DFT (PBEsol) run on MgGaAlSeS2Te in P1 finished: transverse speed of sound in a polycrystal = 2.258 km/s, elastic Debye temperature = 256.6 K
r²SCAN+SOC run on tetragonal Y4N3 in I4/mmm finished: volume = 17.0 Å³ per atom
GLLB-SC run on tetragonal ordered LiIn0.5Ga0.5O2 in I-4, at 3 gigapascals finished: computed smallest direct gap = 4.801 eV
DFT (PBEsol) run on Sc3InY2N6 in P3m1 finished: elastic constant C13 = 97.07 GPa, elastic constant C33 = 371.3 GPa, elastic constant C44 = 112.2 GPa, Poisson's ratio (Hill average) = 0.233, longitudinal speed of sound in a polycrystal = 7.893 km/s, transverse speed of sound in a polycrystal = 4.658 km/s
hybrid DFT (HSE06) run on tetragonal ordered Sr0.25Ca0.75S in P4/mmm finished: formation energy = -2.28 eV per atom
PET-OMAD-S (machine-learned potential) run on In4BNP4 in Cm finished: formation energy = -0.06 eV per atom
DFT (LDA) run on orthorhombic ordered ZnS0.25Se0.5Te0.25 in Amm2 finished: formation energy = -0.64 eV per atom
DFT (PBEsol) run on monoclinic In3ZrHf2Mg6 in C2/m finished: volume = 20.7 Å³ per atom
r²SCAN0 run on trigonal ZrAs2O6F2 in P-3m1, at 6 gigapascals finished: computed smallest direct gap = 6.842 eV
PET-OMAD-S (machine-learned potential) run on rhombohedral AgK2Cs3Sb2 in R-3m finished: shear modulus (Hill average) = 8.26 GPa, Young's modulus (Hill average) = 20.78 GPa, elastic constant C11 = 28.66 GPa, elastic constant C12 = 9.61 GPa, elastic constant C13 = 5.38 GPa, elastic constant C33 = 30.75 GPa
hybrid DFT (HSE06) run on CoNbVO6 in P1 (remark: doubtful) finished: mean electron effective mass = 4.02 electron masses
DFT (PBEsol) run on orthorhombic IrRu2W in Cmcm finished: bulk modulus = 359 GPa
DFT (r2SCAN) run on hexagonal TlY2CsSe4 in P-6m2, +0.5% [0001] uniaxial strain finished: static dielectric constant = 14.5
DFT (r2SCAN) run on Sc2Ti2O7 in C2/m finished: volume = 13.2 Å³ per atom
hybrid DFT (HSE06) run on CaMg6In2 in P4/mmm (remark: without LO-TO splitting) finished: highest zone-center phonon frequency = 244 cm⁻¹
hybrid DFT (HSE06) run on orthorhombic AgRu5MoW in Amm2 finished: computed band gap = 0.00 eV
DFT (PBEsol) run on rhombohedral MgCN2 in R-3m, biaxial ε∥ = -1%, (0001) plane finished: volume = 10.6 Å³ per atom
DFT (r2SCAN) run on cubic VLuBa2O6 in Fm-3m finished: formation energy = -3.26 eV per atom
hybrid DFT (HSE06) run on trigonal Ir2HfSc2 in P-3m1 finished: volume = 19.7 Å³ per atom
PET-OMat-S (machine-learned potential) run on Cd3Se2Te in Pmm2 finished: formation energy = -0.56 eV per atom
r²SCAN+SOC run on monoclinic ordered Ba1.5Sr0.5HfS4 in C2 finished: formation energy = -2.15 eV per atom
DFT (PBEsol) run on monoclinic TaTi2Ge3 in P2/m finished: computed band gap = 0.00 eV
DD-RSH-CAM run on monoclinic Ir3Rb2CsS6 in Cm, +2% equibiaxial strain in (001), other strain components zero finished: computed band gap = 2.68 eV
hybrid DFT (HSE06) run on orthorhombic NiGe in Pnma (remark: without LO-TO splitting) finished: highest zone-center phonon frequency = 277 cm⁻¹
hybrid DFT (HSE06) run on tetragonal TaTiSb in I4/mmm, shear strain of +5.4% between the [001] and [110] directions finished: computed band gap = 0.00 eV
DFT (PBEsol) run on monoclinic PdTlRbF3Br in Pm finished: shear modulus (Hill average) = 8.68 GPa, Young's modulus (Hill average) = 22.71 GPa, highest zone-centre vibration of the computed cell = 504.0 cm⁻¹, energy of mixing from Rb2PdF3Br and Tl2PdF3Br in the Amm2 structure = -0.913 meV/atom, Poisson's ratio (Hill average) = 0.308, longitudinal speed of sound in a polycrystal = 2.345 km/s
SG4 run on orthorhombic AlZn2Cu3 in Cmmm, constrained to the Au3Zn2Al lattice finished: density of states within about 0.2 eV of the Fermi level = 0.236 states/eV per atom
PET-OMat-S+D3(BJ) (machine-learned potential) run on monoclinic ordered CaAuAs0.75P0.25 in Cm finished: bulk modulus = 68 GPa
HISS run on tetragonal In2ScYN4 in P4mm, biaxial ε∥ = +2%, (001) plane (remark: without LO-TO splitting) finished: highest zone-center phonon frequency = 692 cm⁻¹
DFT (PBEsol) run on tetragonal Ta2ZrSi2 in P4/mbm finished: elastic constant C33 = 309.3 GPa, elastic constant C44 = 134.2 GPa, Poisson's ratio (Hill average) = 0.238, longitudinal speed of sound in a polycrystal = 5.869 km/s, transverse speed of sound in a polycrystal = 3.443 km/s, elastic Debye temperature = 448.8 K
DFT (r2SCAN) run on Sr3SSe2 in P-3m1, at 0.5 GPa finished: computed smallest direct gap = 3.208 eV
mTASK run on HfTiN2O in I4mm finished: computed band gap = 1.83 eV